* GaAlP2 in I-42d: r2SCAN meta-GGA lowest zone-center optical phonon frequency (negative if imaginary) 118.9 cm^-1, lattice thermal conductivity at room temperature, averaged over x, y and z 44.90 W/(m·K), phonon thermal conductivity perpendicular to the c-axis at room temperature 44.86 W/(m·K), c-axis κ_lat at room temperature 44.97 W/(m·K), direction-averaged lattice contribution to the thermal conductivity at room temperature with every element isotopically pure 45.84 W/(m·K)
* ZrCuZn₂ in F4̄3m: HSE06 hybrid DFT (remark: doubtful: it includes the strain energy of another functional's geometry) E_f -0.22 eV per atom
* NaLi2BiBr6 in R3: TASK theoretical direct gap E_g,dir 4.744 eV
* LiCaScF6 in P-6: HSE06 hybrid DFT elastic constant C13 66.05 GPa, elastic constant C33 155.9 GPa, elastic constant C44 52.17 GPa, ν_VRH 0.302, longitudinal wave velocity of the polycrystalline aggregate 6.504 km/s, shear sound speed (polycrystalline) 3.464 km/s